Simulation summary

SCAN run on K2CdGeSeS3 in Cm (remark: doubtful: it includes the strain energy of another functional's geometry) finished: energy of mixing ΔE_mix (reference states: K2CdGeSe4 and K2CdGeS4, both in space group I-42m) = 4.237 meV per atom